Calculated properties

Crystal & Symmetry & Case & Theory & ⟨dNN⟩ [angstrom] & Film thickness t from the outermost nuclear positions [angstrom] & Shortest interatomic contact [angstrom] \\
\hline
BiSr4Te2Br & I4/mmm, #139 & (100) face, 16.4 Å thick film & HSE & 3.273 & 13.55 & 3.197 \\
InRhZrMg & F-43m, #216 & (110) face, 7.0 Å thick film & r²SCAN & 2.713 & 6.241 & 2.637 \\
NiCoAs & P-62m, #189 & (10-10) face, 20.8 Å thick film & r²SCAN & 2.293 & 19.32 & 2.234 \\
U2Co2In & P4/mbm & (100) surface, 3.7 Å film & GGA-PBEsol & 2.462 & 1.921 & 2.436 \\
SnLiCsCl6 & P312, #149 & (11-20) face, 9.8 Å thick film & HSE & 2.467 & 9.960 & 2.167 \\
ScTaO4 & P21 & (001) surface, 5.1 Å film & r²SCAN & 1.970 & 4.268 & 1.930 \\
Ni2Ti6N & C2/m, #12 & (100) face, 5.0 Å thick film & r²SCAN & 2.224 & 5.161 & 2.058 \\
MgCuAs & P63mc & (10-10) surface, 17.7 Å film & r²SCAN & 2.505 & 16.73 & 2.327 \\
CrB-type vanadium monoboride & Cmcm, #63 & (100) face, 9.0 Å thick film & r²SCAN & 1.965 & 7.438 & 1.714 \\
KCsO & C2/m, #12 & (001) face, 13.5 Å thick film & GGA-PBEsol & 2.632 & 12.48 & 2.576 \\
GeSiC2 & Ama2, #40 & (100) face, 5.3 Å thick film & r²SCAN & 1.671 & 5.099 & 1.274 \\
Y4ZnGa3 & Imm2 & (100) surface, 6.0 Å film & r²SCAN & 2.800 & 3.978 & 2.565 \\